When Pd8Si2As (C2/m) is calculated with DFT (r2SCAN), the ε_2^inter(0.5 eV) is 51, the ε_2^inter(0.75 eV) is 30, the ε_2^inter(1 eV) is 26, the ε_2^inter(1.25 eV) is 22, the ε_2^inter(1.5 eV) is 20 and the ε_2^inter(2 eV) is 18.
When Ti5CN4 (R-3m) is calculated with DFT (r2SCAN), the ⟨V_Bader⟩(Ti) is 7.7 Å3, the ⟨V_Bader⟩(C) is 12.1 Å3 and the ⟨V_Bader⟩(N) is 11.4 Å3.